First-principles data

monoclinic HfO2 (P21/c), Lu on Hf's site next to interstitial Cu, charge -1, spin 1/2, about C1 symmetry, nucleus: Lu with 7 O at 2.20 to 2.31 Å and 1 Cu at 2.64 Å, part of the defect, 2.64 Å from the atom with the most spin / HSE06 (remark: this charge is never the stable one) / atomic spin population (Voronoi partitioning): 0.001 electrons / d-orbital spin population in the atom's PAW sphere: 0.001 electrons
GaP, vacancy-N pair (V_Ga–N_P), charge -1, spin 1, about C3v symmetry, nucleus: Ga with 4 P at 2.34 to 2.37 Å, 2.34 Å from the atom with the most spin, mean of 3 alike / PBEsol on HSE06 geometries / atomic spin population (Voronoi partitioning): 0.009 electrons
Si, Se-Al pair (Se_Si–Al_Si), charge 0, spin 1/2, about C3v symmetry, nucleus: Si with 4 Si at 2.35 to 2.36 Å, 5.83 Å from the atom with the most spin, mean of 3 alike / HSE06 (remark: probably depends on the cell's size) / atomic spin population (Voronoi partitioning): 0.004 electrons / l = 0 projected spin population in the atom's PAW sphere: 0.002 electrons / integrated p spin density inside the atomic PAW sphere: 0.001 electrons
monoclinic ZrO2 (P21/c), La-Ge pair (La_Zr–Ge_Zr), charge 0, spin 1/2, about C1 symmetry, nucleus: La with 7 O at 2.24 to 2.52 Å, part of the defect, 4.46 Å from the atom with the most spin / PBEsol on HSE06 geometries (remark: a lower, rearranged state exists) / atomic spin population (Voronoi partitioning): 0.012 electrons
alpha-Al2O3 (R-3c), F-Ca pair (F_O–Ca_Al), charge +2, spin 1, about C1 symmetry, nucleus: Ca with 1 F at 2.10 Å and 5 O at 2.14 to 2.28 Å, part of the defect, 4.06 Å from the atom with the most spin / r2SCAN on HSE06 geometries / atomic spin population (Voronoi partitioning): 0.026 electrons
ordered Hf0.5Zr0.5O2 (Pc), vacancy-W pair (V_Zr–W_Hf), polar orthorhombic phase, Hf and Zr in alternate (001) planes, charge -3, spin 1/2, about C1 symmetry, nucleus: Hf with 7 O at 1.98 to 2.36 Å, 3.74 Å from the atom with the most spin / DD-PBE0 on HSE06 geometries / atomic spin population (Voronoi partitioning): 0.003 electrons
zinc-blende SiGe (F-43m), Pd on Si's site, an ordered alloy, charge +1, spin 1/2, about C3v symmetry, nucleus: Si with 4 Ge at 2.40 Å, 5.99 Å from the atom with the most spin, mean of 3 alike / DD-PBE0 on HSE06 geometries (remark: sensitive to the k-mesh) / atomic spin population (Voronoi partitioning): 0.015 electrons
4H-SiC, F-Cl pair (F_i–Cl_C), 4H polytype, charge -1, spin 1/2, on the hexagonal site of C, about C1 symmetry, nucleus: Si with 4 C at 1.85 to 1.88 Å, 2.65 Å from the atom with the most spin / DD-PBE0 on HSE06 geometries / atomic spin population (Voronoi partitioning): 0.049 electrons
GaN, F-In pair (F_i–In_Ga), charge 0, spin 1/2, about C1 symmetry, nucleus: F with 2 Ga at 1.86 to 2.01 Å, part of the defect, 2.19 Å from the atom with the most spin / PBEsol on HSE06 geometries (remark: this charge is never the stable one) / atomic spin population (Voronoi partitioning): 0.082 electrons
cubic Y2O3 (Ia-3), O-Ge pair (O_i–Ge_Y), charge +2, spin 1/2, on the Y site with 6 O at a mean 2.28 Å, about C1 symmetry, nucleus: Y with 7 O at 2.23 to 2.54 Å, 2.26 Å from the atom with the most spin / r2SCAN on HSE06 geometries / atomic spin population (Voronoi partitioning): -0.011 electrons
Ge, F-vacancy pair (F_i–V_Ge), at the measured lattice, charge 0, spin 1/2, about Cs symmetry, nucleus: Ge with 4 Ge at 2.44 to 2.47 Å, 6.08 Å from the atom with the most spin, mean of 2 alike / DD-PBE0 on HSE06 geometries (remark: sensitive to the k-mesh) / atomic spin population (Voronoi partitioning): 0.016 electrons
tetragonal TiSrO3, Co replacing Ti (Co_Ti), charge -1, spin 2, about C1 symmetry, nucleus: Co with 6 O at 1.85 to 2.03 Å, part of the defect and with the most spin / DD-PBE0 on HSE06 geometries (remark: the ground state is unsure; some of the distortion may be the host's own) / atomic spin population (Voronoi partitioning): 3.119 electrons
rutile (TiO2), Cr replacing Ti (Cr_Ti), charge -1, spin 3/2, about D2h symmetry, nucleus: Ti with 6 O at 1.89 to 2.00 Å, 2.91 Å from the atom with the most spin, mean of 2 alike / DD-PBE0 on HSE06 geometries / atomic spin population (Voronoi partitioning): 0.012 electrons
β-Ga2O3 (C2/m), Zn-Ti pair (Zn_Ga–Ti_Ga), charge +1, spin 1/2, on the Ga site with 4 O at a mean 1.84 Å and the Ga site with 6 O at a mean 2.00 Å, about C1 symmetry, nucleus: Ti with 6 O at 1.81 to 2.14 Å, part of the defect, 4.65 Å from the atom with the most spin / r2SCAN on HSE06 geometries / atomic spin population (Voronoi partitioning): -0.001 electrons
beta-Si3N4 (P63/m), Rh replacing Si (Rh_Si), charge 0, spin 1/2, about Cs symmetry, nucleus: Rh with 4 N at 1.84 to 2.00 Å, part of the defect and with the most spin / r2SCAN on HSE06 geometries / atomic spin population (Voronoi partitioning): 0.551 electrons
GaAs, Ti replacing Ga (Ti_Ga), charge -1, spin 1, about Td symmetry, nucleus: Ga with 4 As at 2.42 to 2.47 Å, 4.03 Å from the atom with the most spin, mean of 12 alike / HSE06 / atomic spin population (Voronoi partitioning): 0.011 electrons / l = 0 projected spin population in the atom's PAW sphere: 0.006 electrons / integrated p spin density inside the atomic PAW sphere: 0.005 electrons
hafnon (HfSiO4), Y replacing Hf (Y_Hf), charge 0, spin 1/2, about C1 symmetry, nucleus: Si with 4 O at 1.61 to 1.66 Å, 2.91 Å from the atom with the most spin / HSE06 (remark: the defect's images may have set the spin's place) / atomic spin population (Voronoi partitioning): -0.004 electrons / l = 0 projected spin population in the atom's PAW sphere: -0.001 electrons / integrated p spin density inside the atomic PAW sphere: -0.003 electrons
diamond (C), Si-Mg pair (Si_C–Mg_C), charge +1, spin 1/2, about Cs symmetry, nucleus: Si with 3 C at 1.82 Å and 1 Mg at 2.23 Å, part of the defect, 2.38 Å from the atom with the most spin / r2SCAN on HSE06 geometries (remark: probably depends on the cell's size) / atomic spin population (Voronoi partitioning): -0.001 electrons